We ran r2SCAN + T-matrix and Boltzmann transport on Mg-site In in periclase (MgO) (charge state +1, free-carrier scattering neglected) (remark: this method missed its lab check on dopants that give free carriers; the defect's scattering is probably a little low) and found that its number density of defects degrading the 300 K lattice thermal conductivity by 10% is 2.6e+19 cm^-3 and its number density of defects degrading the 300 K lattice thermal conductivity by 50% is 4.4e+20 cm^-3. We ran PBEsol (partly with r2SCAN force constants) + T-matrix and Boltzmann transport on Ga-site Ta in wurtzite GaN (direction-averaged, defect charge +2, carrier-phonon scattering not included) (remark: the same calculation in r2SCAN missed its lab check on dopants that give free carriers; the defect's scattering is probably a little low; from a small supercell, whose images affect the defect strongly) and found that its number density of defects degrading the 300 K lattice thermal conductivity by 10% is 4.9e+18 cm^-3 and its number density of defects degrading the 300 K lattice thermal conductivity by 50% is 6.6e+19 cm^-3. When C-site Ni in 3C-SiC (F-43m, No. 216) (q = +2, off-site relaxation to a geometry resembling Ni_i + neighboring vacancy, w/o free-carrier scattering) is calculated with r2SCAN + T-matrix and Boltzmann transport (remark: this method missed its lab check on dopants that give free carriers; the defect's scattering is probably a little low; may not be converged in the phonon mesh), the number density of defects degrading the 300 K lattice thermal conductivity by 10% is 2e+18 cm^-3 and the number density of defects degrading the 300 K lattice thermal conductivity by 50% is 3.7e+19 cm^-3. We ran HSE06 (partly with r2SCAN force constants) + T-matrix and Boltzmann transport on a C interstitial in wurtzite AlN (P6<sub>3</sub>mc, No. 186) (direction-averaged, defect charge -2, carrier-phonon scattering not included) (remark: the same calculation in r2SCAN missed its lab check on dopants that give free carriers; the defect's scattering is probably a little low; from a small supercell, whose images affect the defect strongly) and found that its number density of defects degrading the 300 K lattice thermal conductivity by 10% is 4.5e+18 cm^-3 and its number density of defects degrading the 300 K lattice thermal conductivity by 50% is 6e+19 cm^-3. We ran HSE06 (partly with r2SCAN force constants) + T-matrix and Boltzmann transport on Al-site As in zincblende AlP (electrically neutral) (remark: the same calculation in r2SCAN missed its lab check; from a small supercell, whose images affect the defect strongly) and found that its number density of defects degrading the 300 K lattice thermal conductivity by 10% is 1.9e+18 cm^-3 and its number density of defects degrading the 300 K lattice thermal conductivity by 50% is 3.9e+19 cm^-3. When B-site Ta in cubic BP (charge-neutral, N↑ − N↓ = 2) is calculated with r2SCAN + T-matrix and Boltzmann transport (remark: this method missed its lab check; leaves out scattering by the defect's spin or reorientation), the number density of defects degrading the 300 K lattice thermal conductivity by 10% is 1.2e+18 cm^-3 and the number density of defects degrading the 300 K lattice thermal conductivity by 50% is 1.9e+19 cm^-3. When N on C's site in C (Fd-3m) (charge +1, no free-carrier scattering) is calculated with PBEsol (partly with r2SCAN force constants) + T-matrix and Boltzmann transport (remark: the same calculation in r2SCAN missed its lab check on dopants that give free carriers), the number density of defects degrading the 300 K lattice thermal conductivity by 10% is 3.9e+19 cm^-3. When Sn on Hf's site in monoclinic HfO2 (P21/c) (neutral, averaged over directions) is calculated with r2SCAN + T-matrix and Boltzmann transport (remark: this method missed its lab check; the host's anharmonic force constants fit less well than usual), the number density of defects degrading the 300 K lattice thermal conductivity by 10% is 2e+20 cm^-3. When an O interstitial in cubic GaAs (charge state -2, free-carrier scattering neglected) is calculated with PBEsol (partly with r2SCAN force constants) + T-matrix and Boltzmann transport (remark: the same calculation in r2SCAN missed its lab check on dopants that give free carriers; the defect's scattering is probably a little low), the number density of defects degrading the 300 K lattice thermal conductivity by 10% is 9.3e+18 cm^-3 and the number density of defects degrading the 300 K lattice thermal conductivity by 50% is 1.4e+20 cm^-3. We ran r2SCAN + T-matrix and Boltzmann transport on a vacancy on O's site in ZnInGaO4 (R3m) (ordered model, (1 Zn + 3 In)-coordinated O site, charge +2, no free-carrier scattering, averaged over directions) (remark: this method missed its lab check on dopants that give free carriers; the defect's scattering is probably a little low; the real, disordered material conducts heat much less well; a lower structure may have been missed; this charge state may not be the stable one) and found that its number density of defects degrading the 300 K lattice thermal conductivity by 10% is 4e+19 cm^-3 and its number density of defects degrading the 300 K lattice thermal conductivity by 50% is 7.7e+20 cm^-3. We ran PBEsol (partly with r2SCAN force constants) + T-matrix and Boltzmann transport on Ga-site Hf in β-Ga<sub>2</sub>O<sub>3</sub> (defect of charge +1 on the octahedral gallium site, ignoring scattering by free electrons and holes, mean over crystal directions) (remark: the same calculation in r2SCAN missed its lab check on dopants that give free carriers; the defect's scattering is probably a little low) and found that its number density of defects degrading the 300 K lattice thermal conductivity by 10% is 3.1e+19 cm^-3 and its number density of defects degrading the 300 K lattice thermal conductivity by 50% is 7.1e+20 cm^-3. We ran PBEsol (partly with r2SCAN force constants) + T-matrix and Boltzmann transport on a Ni interstitial in BN (F-43m, No. 216) (electrically neutral) (remark: the same calculation in r2SCAN missed its lab check; rough, as a distortion around the defect is nearly unstable) and found that its number density of defects degrading the 300 K lattice thermal conductivity by 10% is 1.8e+18 cm^-3 and its number density of defects degrading the 300 K lattice thermal conductivity by 50% is 2.4e+19 cm^-3. When a Zn interstitial in diamond-cubic Ge (electrically neutral) is calculated with HSE06 (partly with r2SCAN force constants) + T-matrix and Boltzmann transport (remark: the same calculation in r2SCAN missed its lab check; from a small supercell, whose images affect the defect strongly), the number density of defects degrading the 300 K lattice thermal conductivity by 10% is 9.3e+18 cm^-3 and the number density of defects degrading the 300 K lattice thermal conductivity by 50% is 2e+20 cm^-3. We ran HSE06 (partly with r2SCAN force constants) + T-matrix and Boltzmann transport on Al-site Ni in sapphire (Al<sub>2</sub>O<sub>3</sub>) (orientation-averaged, defect charge -1, spin moment 2 μ<sub>B</sub>, neglecting scattering by free electrons and holes) (remark: the same calculation in r2SCAN missed its lab check on dopants that give free carriers; the defect's scattering is probably a little low; leaves out scattering by the defect's spin or reorientation) and found that its number density of defects degrading the 300 K lattice thermal conductivity by 10% is 6.8e+19 cm^-3. When In-site C in ZB InP (charge state +1, free-carrier scattering neglected) is calculated with PBEsol (partly with r2SCAN force constants) + T-matrix and Boltzmann transport (remark: the same calculation in r2SCAN missed its lab check on dopants that give free carriers; the defect's scattering is probably a little low), the number density of defects degrading the 300 K lattice thermal conductivity by 10% is 4e+18 cm^-3 and the number density of defects degrading the 300 K lattice thermal conductivity by 50% is 6e+19 cm^-3. When Si-site Na in beta-Si<sub>3</sub>N<sub>4</sub> (direction-averaged, defect charge -3, carrier-phonon scattering not included) is calculated with r2SCAN + T-matrix and Boltzmann transport (remark: this method missed its lab check on dopants that give free carriers; the defect's scattering is probably a little low; this method makes the pure crystal's conductivity far too high; a defect's relative effect may be much too large), the number density of defects degrading the 300 K lattice thermal conductivity by 10% is 2.4e+18 cm^-3 and the number density of defects degrading the 300 K lattice thermal conductivity by 50% is 3.3e+19 cm^-3.